Cl8Hg2PdTl2 (C2/m), p-type carriers by r²SCAN+SOC (remark: The holes are so heavy that they may hop rather than move in bands, which the calculation assumes) → Seebeck coefficient at 900 K (doping 1e+18 per cm³) 817 μV/K, Seebeck coefficient at 900 K (doping 1e+19 per cm³) 623 μV/K, Seebeck coefficient at 900 K (doping 1e+20 per cm³) 425 μV/K, Seebeck coefficient at 900 K (doping 1e+21 per cm³) 229 μV/K
orthorhombic lithium titanium oxyphosphate, conduction electrons by HSE06+SOC (remark: The electrons are so heavy that they may hop rather than move in bands, which the calculation assumes) → Seebeck coefficient at 900 K (doping 1e+18 per cm³) -890 μV/K, Seebeck coefficient at 900 K (doping 1e+19 per cm³) -692 μV/K, Seebeck coefficient at 900 K (doping 1e+20 per cm³) -494 μV/K, Seebeck coefficient at 900 K (doping 1e+21 per cm³) -296 μV/K
Ga2Mg2S3Se2 (P-3m1), conduction electrons by r²SCAN+SOC → Seebeck coefficient at 900 K (doping 1e+18 per cm³) -513 μV/K, Seebeck coefficient at 900 K (doping 1e+19 per cm³) -324 μV/K, Seebeck coefficient at 900 K (doping 1e+20 per cm³) -185 μV/K
CuLaSSrTe2 (Cmcm), p-type carriers by HSE06+SOC → Seebeck coefficient at 900 K (doping 1e+18 per cm³) 600 μV/K, Seebeck coefficient at 900 K (doping 1e+19 per cm³) 413 μV/K, Seebeck coefficient at 900 K (doping 1e+20 per cm³) 232 μV/K, Seebeck coefficient at 900 K (doping 1e+21 per cm³) 98 μV/K
caesium triborate (CsB3O5) (P2_12_12_1), conduction electrons by HSE06+SOC → Seebeck coefficient at 900 K (doping 1e+18 per cm³) -558 μV/K, Seebeck coefficient at 900 K (doping 1e+19 per cm³) -362 μV/K, Seebeck coefficient at 900 K (doping 1e+20 per cm³) -176 μV/K
AgRhSe2 (R-3m), holes by r²SCAN+SOC (remark: The undoped crystal's own electrons and holes change the coefficient by 10 μV/K or more up to 10¹⁸ per cm³ at 300 K, up to 10²⁰ at 600 K and up to 10²⁰ at 900 K, and the second set's often at heavier doping and lower temperature too. Those values, of which some even have their sign reversed, hang on the gap, and on giving electrons and holes the same relaxation time. r2SCAN usually makes a gap too narrow. HSE06 gives these bands a gap of 0.70 eV) → Seebeck coefficient at 900 K (doping 1e+18 per cm³) -228 μV/K, Seebeck coefficient at 900 K (doping 1e+19 per cm³) -212 μV/K, Seebeck coefficient at 900 K (doping 1e+20 per cm³) 66 μV/K, Seebeck coefficient at 900 K (doping 1e+21 per cm³) 171 μV/K
InSe3YZn (Cmcm), conduction electrons by r²SCAN+SOC → Seebeck coefficient at 900 K (doping 1e+18 per cm³) -771 μV/K, Seebeck coefficient at 900 K (doping 1e+19 per cm³) -573 μV/K, Seebeck coefficient at 900 K (doping 1e+20 per cm³) -375 μV/K, Seebeck coefficient at 900 K (doping 1e+21 per cm³) -181 μV/K
Ga2SeSi (I-42d), p-type carriers by HSE06+SOC → Seebeck coefficient at 900 K (doping 1e+18 per cm³) 706 μV/K, Seebeck coefficient at 900 K (doping 1e+19 per cm³) 508 μV/K, Seebeck coefficient at 900 K (doping 1e+20 per cm³) 314 μV/K, Seebeck coefficient at 900 K (doping 1e+21 per cm³) 140 μV/K
Ruddlesden–Popper Nd2O5S2Ti2, conduction electrons by r²SCAN+SOC (remark: The undoped crystal's own electrons and holes change the coefficient by 10 μV/K or more up to 10¹⁸ per cm³ at 900 K, and the second set's often at heavier doping and lower temperature too. Those values hang on the gap, and on giving electrons and holes the same relaxation time. r2SCAN usually makes a gap too narrow. In the DFT code and without spin-orbit coupling, HSE06 gives these bands a gap of 2.02 eV) → Seebeck coefficient at 900 K (doping 1e+18 per cm³) -624 μV/K, Seebeck coefficient at 900 K (doping 1e+19 per cm³) -473 μV/K, Seebeck coefficient at 900 K (doping 1e+20 per cm³) -276 μV/K, Seebeck coefficient at 900 K (doping 1e+21 per cm³) -91 μV/K
AsGe3P2 (C2/m), p-type carriers by HSE06+SOC → Seebeck coefficient at 900 K (doping 1e+18 per cm³) 560 μV/K, Seebeck coefficient at 900 K (doping 1e+19 per cm³) 390 μV/K, Seebeck coefficient at 900 K (doping 1e+20 per cm³) 198 μV/K, Seebeck coefficient at 900 K (doping 1e+21 per cm³) 51 μV/K
P2SrZn2 (P-3m1), conduction electrons by HSE06+SOC → Seebeck coefficient at 900 K (doping 1e+18 per cm³) -674 μV/K, Seebeck coefficient at 900 K (doping 1e+19 per cm³) -476 μV/K, Seebeck coefficient at 900 K (doping 1e+20 per cm³) -282 μV/K, Seebeck coefficient at 900 K (doping 1e+21 per cm³) -116 μV/K
AsInS3 (Cmc2_1), p-type carriers by r²SCAN+SOC (remark: The undoped crystal's own electrons and holes change the coefficient by 10 μV/K or more up to 10¹⁸ per cm³ at 900 K, and the second set's often at heavier doping and lower temperature too. Those values hang on the gap, and on giving electrons and holes the same relaxation time. r2SCAN usually makes a gap too narrow. HSE06 gives these bands a gap of 1.48 eV) → Seebeck coefficient at 900 K (doping 1e+18 per cm³) 659 μV/K, Seebeck coefficient at 900 K (doping 1e+19 per cm³) 522 μV/K, Seebeck coefficient at 900 K (doping 1e+20 per cm³) 326 μV/K, Seebeck coefficient at 900 K (doping 1e+21 per cm³) 136 μV/K
Bi2Cu2O2SSe (P4mm), p-type carriers by HSE06+SOC → Seebeck coefficient at 900 K (doping 1e+18 per cm³) 13 μV/K, Seebeck coefficient at 900 K (doping 1e+19 per cm³) 544 μV/K, Seebeck coefficient at 900 K (doping 1e+20 per cm³) 379 μV/K, Seebeck coefficient at 900 K (doping 1e+21 per cm³) 192 μV/K
PtS2 (R-3m), electrons by r²SCAN+SOC (remark: The undoped crystal's own electrons and holes change the coefficient by 10 μV/K or more up to 10¹⁸ per cm³ at 900 K, and the second set's often at heavier doping and lower temperature too. Those values hang on the gap, and on giving electrons and holes the same relaxation time. r2SCAN usually makes a gap too narrow. HSE06 gives these bands a gap of 1.55 eV) → Seebeck coefficient at 900 K (doping 1e+18 per cm³) -498 μV/K, Seebeck coefficient at 900 K (doping 1e+19 per cm³) -561 μV/K, Seebeck coefficient at 900 K (doping 1e+20 per cm³) -373 μV/K, Seebeck coefficient at 900 K (doping 1e+21 per cm³) -183 μV/K
antiperovskite OSnSr3, p-type carriers by r²SCAN+SOC (remark: The undoped crystal's own electrons and holes change the coefficient by 10 μV/K or more up to 10¹⁹ per cm³ at 300 K, up to 10¹⁹ at 600 K and up to 10²⁰ at 900 K, and the second set's often at heavier doping and lower temperature too. Those values hang on the gap, and on giving electrons and holes the same relaxation time. r2SCAN usually makes a gap too narrow. HSE06 gives these bands no gap) → Seebeck coefficient at 900 K (doping 1e+18 per cm³) 15 μV/K, Seebeck coefficient at 900 K (doping 1e+19 per cm³) 50 μV/K, Seebeck coefficient at 900 K (doping 1e+20 per cm³) 118 μV/K
ordered MgSe0.75S0.25 (Pmn2_1), conduction electrons by r²SCAN+SOC → Seebeck coefficient at 900 K (doping 1e+18 per cm³) -451 μV/K, Seebeck coefficient at 900 K (doping 1e+19 per cm³) -258 μV/K, Seebeck coefficient at 900 K (doping 1e+20 per cm³) -98 μV/K
Y2ZrO5 (Pnma), electrons by HSE06+SOC → Seebeck coefficient at 900 K (doping 1e+18 per cm³) -602 μV/K, Seebeck coefficient at 900 K (doping 1e+19 per cm³) -404 μV/K, Seebeck coefficient at 900 K (doping 1e+20 per cm³) -214 μV/K, Seebeck coefficient at 900 K (doping 1e+21 per cm³) -70 μV/K
tribarium tungstate (Ba3WO6) (P-1), p-type carriers by HSE06+SOC → Seebeck coefficient at 900 K (doping 1e+18 per cm³) 804 μV/K, Seebeck coefficient at 900 K (doping 1e+19 per cm³) 605 μV/K, Seebeck coefficient at 900 K (doping 1e+20 per cm³) 407 μV/K, Seebeck coefficient at 900 K (doping 1e+21 per cm³) 209 μV/K
Ba2O5W (Pnma), p-type carriers by r²SCAN+SOC (remark: The holes are so heavy that they may hop rather than move in bands, which the calculation assumes) → Seebeck coefficient at 900 K (doping 1e+18 per cm³) 842 μV/K, Seebeck coefficient at 900 K (doping 1e+19 per cm³) 644 μV/K, Seebeck coefficient at 900 K (doping 1e+20 per cm³) 445 μV/K, Seebeck coefficient at 900 K (doping 1e+21 per cm³) 247 μV/K
Ba2P7Cl (P21/m), electrons by HSE06+SOC → Seebeck coefficient at 900 K (doping 1e+18 per cm³) -655 μV/K, Seebeck coefficient at 900 K (doping 1e+19 per cm³) -458 μV/K, Seebeck coefficient at 900 K (doping 1e+20 per cm³) -265 μV/K, Seebeck coefficient at 900 K (doping 1e+21 per cm³) -103 μV/K
C14H16N14Zn (C2/m), holes by r²SCAN+SOC (remark: The holes are so heavy that they may hop rather than move in bands, which the calculation assumes) → Seebeck coefficient at 900 K (doping 1e+18 per cm³) 768 μV/K, Seebeck coefficient at 900 K (doping 1e+19 per cm³) 570 μV/K, Seebeck coefficient at 900 K (doping 1e+20 per cm³) 371 μV/K, Seebeck coefficient at 900 K (doping 1e+21 per cm³) 167 μV/K
Ga8As7P (F-43m), electrons by r²SCAN+SOC → Seebeck coefficient at 900 K (doping 1e+18 per cm³) -416 μV/K, Seebeck coefficient at 900 K (doping 1e+19 per cm³) -268 μV/K, Seebeck coefficient at 900 K (doping 1e+20 per cm³) -191 μV/K
Bi2Li3Y (P-3m1), conduction electrons by r²SCAN+SOC (remark: The undoped crystal's own electrons and holes change the coefficient by 10 μV/K or more up to 10²¹ per cm³ at 300 K, up to 10²¹ at 600 K and up to 10²¹ at 900 K, and the second set's often at heavier doping and lower temperature too. Those values hang on the overlap, and on giving electrons and holes the same relaxation time. r2SCAN can close a real gap. HSE06 gives these bands no gap) → Seebeck coefficient at 900 K (doping 1e+18 per cm³) -24 μV/K, Seebeck coefficient at 900 K (doping 1e+19 per cm³) -26 μV/K, Seebeck coefficient at 900 K (doping 1e+20 per cm³) -41 μV/K, Seebeck coefficient at 900 K (doping 1e+21 per cm³) -87 μV/K
AlGa2Sb3 (I-4m2), p-type carriers by r²SCAN+SOC (remark: The undoped crystal's own electrons and holes change the coefficient by 10 μV/K or more up to 10¹⁹ per cm³ at 900 K, and the second set's often at heavier doping and lower temperature too. Those values hang on the gap, and on giving electrons and holes the same relaxation time. r2SCAN usually makes a gap too narrow. HSE06 gives these bands a gap of 0.96 eV) → Seebeck coefficient at 900 K (doping 1e+18 per cm³) 140 μV/K, Seebeck coefficient at 900 K (doping 1e+19 per cm³) 358 μV/K, Seebeck coefficient at 900 K (doping 1e+20 per cm³) 189 μV/K, Seebeck coefficient at 900 K (doping 1e+21 per cm³) 78 μV/K
dipotassium tetrabromopalladate (K2PdBr4) (P4/mmm), conduction electrons by HSE06+SOC → Seebeck coefficient at 900 K (doping 1e+18 per cm³) -660 μV/K, Seebeck coefficient at 900 K (doping 1e+19 per cm³) -462 μV/K, Seebeck coefficient at 900 K (doping 1e+20 per cm³) -268 μV/K, Seebeck coefficient at 900 K (doping 1e+21 per cm³) -93 μV/K
ordered CdTe0.25S0.75 (R3m), conduction electrons by HSE06+SOC → Seebeck coefficient at 900 K (doping 1e+18 per cm³) -166 μV/K, Seebeck coefficient at 900 K (doping 1e+19 per cm³) -201 μV/K, Seebeck coefficient at 900 K (doping 1e+20 per cm³) -77 μV/K
AgHg2InS4 (Cm), p-type carriers by HSE06+SOC → Seebeck coefficient at 900 K (doping 1e+18 per cm³) 65 μV/K, Seebeck coefficient at 900 K (doping 1e+19 per cm³) 464 μV/K, Seebeck coefficient at 900 K (doping 1e+20 per cm³) 288 μV/K, Seebeck coefficient at 900 K (doping 1e+21 per cm³) 126 μV/K
O6PtY2Zn (P2_1/c), p-type carriers by r²SCAN+SOC → Seebeck coefficient at 900 K (doping 1e+18 per cm³) 762 μV/K, Seebeck coefficient at 900 K (doping 1e+19 per cm³) 563 μV/K, Seebeck coefficient at 900 K (doping 1e+20 per cm³) 365 μV/K, Seebeck coefficient at 900 K (doping 1e+21 per cm³) 169 μV/K
LuCOB (Ca4LuO(BO3)3) (Cm), conduction electrons by HSE06+SOC → Seebeck coefficient at 900 K (doping 1e+18 per cm³) -570 μV/K, Seebeck coefficient at 900 K (doping 1e+19 per cm³) -373 μV/K, Seebeck coefficient at 900 K (doping 1e+20 per cm³) -187 μV/K, Seebeck coefficient at 900 K (doping 1e+21 per cm³) -55 μV/K
BaZrSi3O9 (P-6c2), electrons by r²SCAN+SOC → Seebeck coefficient at 900 K (doping 1e+18 per cm³) -770 μV/K, Seebeck coefficient at 900 K (doping 1e+19 per cm³) -571 μV/K, Seebeck coefficient at 900 K (doping 1e+20 per cm³) -373 μV/K, Seebeck coefficient at 900 K (doping 1e+21 per cm³) -173 μV/K
AgTeSe3 (C2/m), holes by HSE06+SOC → Seebeck coefficient at 900 K (doping 1e+18 per cm³) -89 μV/K, Seebeck coefficient at 900 K (doping 1e+19 per cm³) -58 μV/K, Seebeck coefficient at 900 K (doping 1e+20 per cm³) 150 μV/K, Seebeck coefficient at 900 K (doping 1e+21 per cm³) 55 μV/K
HMgNa3O8P2 (P-1), conduction electrons by r²SCAN+SOC → Seebeck coefficient at 900 K (doping 1e+18 per cm³) -545 μV/K, Seebeck coefficient at 900 K (doping 1e+19 per cm³) -348 μV/K, Seebeck coefficient at 900 K (doping 1e+20 per cm³) -164 μV/K